crystal, space group, method, remark, energy of formation [eV/atom]
CuZn₂Au₃Ni₆, C2/m, HSE06, doubtful: the cell isn't fully relaxed, -0.19
CoFe₂, P3̄m1, PBEsol, -, -0.03
Al₂InSb₃, Imm2, PBEsol, -, -0.10
ordered Ta₀.₇₅Nb₀.₂₅CoGe, P4̄3m, OFR2, -, -0.55
Al₂ZrSi, I4/mmm, PET-OMAD-S (machine-learned potential), -, -0.54
Li2Ag2TiSe4, C222, LDA, doubtful: it includes the strain energy of another functional's geometry, -0.66
CuSr₂, Pnnm, HSE06, -, 0.01
Cd₃LiNaO₄, Cm, HSE06, -, -1.21
HfSiC2, R3m, r²SCAN, -, -0.17
ZnPdZrMg, F4̄3m, PET-OMat-S (machine-learned potential), -, -0.50
Ca4TeSI2, P2/m, r2SCAN+D3(BJ)-ATM+SOC, -, -1.78
HfY₂P₃, P3̄m1, PBEsol, -, -1.58
Zr3RhGa3Ge2, P-62m, r²SCAN, -, -0.69
ScFeGa5, P4/mmm, HSE06, -, -0.21
Bi₃Mg₄K, R3̄m, r²SCAN, -, -0.45
SrPt4In, F-43m, rev-vdW-DF2, -, -0.63
Mn₂CaNP, Cmcm, r²SCAN, doubtful, -0.82
Be₂CdRbCsO₄, Cm, AM05, doubtful: it includes the strain energy of another functional's geometry, -1.67
Sn₄PdCo, P4/mmm, LDA, -, -0.31
ZrGe₅Ta₂C₂, I4/mmm, r²SCAN, -, 0.86
VNb₄Ge, Amm2, PBEsol, -, -0.16
AlCo₄Si₃, Im3̄m, r²SCAN, -, -0.47
Dy4Pt4BiSb3, P-43m, PBEsol, -, -1.10
InTl₂Sc₃Se₆, C2/m, r²SCAN, -, -1.43
PdNiTcSe₆, P312, LDA, doubtful: it includes the strain energy of another functional's geometry, -0.18
SnSi₆C, P4̄2m, BLYP, -, 0.33
Mg₂SO, Cmmm, r2SCAN+D3(BJ), -, -2.21
Al₄PtSi, R3̄m, LDA, doubtful: it includes the strain energy of another functional's geometry, -0.47
Sb₂O₂Se, I4/mmm, r²SCAN, -, -0.93
Zn₄AgIr₂, Cmmm, r²SCAN, -, -0.23
CuCo₃Mo₂, P6̄m2, MACE-MPA-0 (machine-learned potential), -, 0.20
ZrTiZn, P4/nmm, MACE-MPA-0 (machine-learned potential), -, -0.17